Computed values

| crystal | space group | method | result |
|---|---|---|---|
| CrCm2N4 | Pnma, no. 62 | DFT-r2SCAN | Cm-site μ_spin magnitude (incl. SO coupling) 6.16 Bohr magnetons |
| Br6InNaNp | P-31c, no. 163 | r²SCAN+U | magnitude of the spin contribution to the neptunium magnetic moment in the presence of SOC 2.86 Bohr magnetons |
| BrMnTe | Pmmn, no. 59 | r²SCAN+rVV10 | magnitude of the spin contribution to the manganese magnetic moment in the presence of SOC 4.03 Bohr magnetons; magnitude of the spin contribution to the tellurium magnetic moment in the presence of SOC 0.20 Bohr magnetons; total spin magnetic moment with spin-orbit coupling 4.06 μB per formula unit |
| LiVTe2 | C2/m | DFT-r2SCAN | magnitude of the spin contribution to the vanadium magnetic moment in the presence of SOC 2.15 Bohr magnetons; total spin magnetic moment with spin-orbit coupling 2.10 μB per formula unit |
| K3Ac2NpS6 | C2/m | r²SCAN+rVV10 | magnitude of the spin contribution to the neptunium magnetic moment in the presence of SOC 3.53 Bohr magnetons |
| Co3Ir | Imm2 | DFT-r2SCAN | magnitude of the spin contribution to the cobalt magnetic moment in the presence of SOC 1.94 Bohr magnetons; magnitude of the spin contribution to the iridium magnetic moment in the presence of SOC 0.52 Bohr magnetons; total spin magnetic moment with spin-orbit coupling 5.93 μB per formula unit |
| CoHfRh4Zn2 | P4/mmm, no. 123 | DFT-r2SCAN | magnitude of the spin contribution to the cobalt magnetic moment in the presence of SOC 2.43 Bohr magnetons; magnitude of the spin contribution to the rhodium magnetic moment in the presence of SOC 0.32 Bohr magnetons |
| FeI6Zr | P-31m, no. 162 | r²SCAN+U+rVV10 | magnitude of the spin contribution to the iron magnetic moment in the presence of SOC 3.63 Bohr magnetons |
| LiNiNp2S5 | Cmc21 | DFT-r2SCAN | magnitude of the spin contribution to the nickel magnetic moment in the presence of SOC 1.21 Bohr magnetons; magnitude of the spin contribution to the neptunium magnetic moment in the presence of SOC 3.25 Bohr magnetons; magnitude of the spin contribution to the sulfur magnetic moment in the presence of SOC 0.13 Bohr magnetons; total spin magnetic moment with spin-orbit coupling 4.93 μB per formula unit |
| Co2PtSi2 | P4/mbm, no. 127 | DFT-r2SCAN | magnitude of the spin contribution to the cobalt magnetic moment in the presence of SOC 0.51 Bohr magnetons |
| PuVO3 | P21/c | r²SCAN+U | magnitude of the spin contribution to the plutonium magnetic moment in the presence of SOC 4.24 Bohr magnetons; magnitude of the spin contribution to the vanadium magnetic moment in the presence of SOC 1.48 Bohr magnetons |
| AuI6Mn | C2/m, no. 12 | r²SCAN+U+rVV10 | magnitude of the spin contribution to the manganese magnetic moment in the presence of SOC 4.37 Bohr magnetons; total spin magnetic moment with spin-orbit coupling 4.17 μB per formula unit |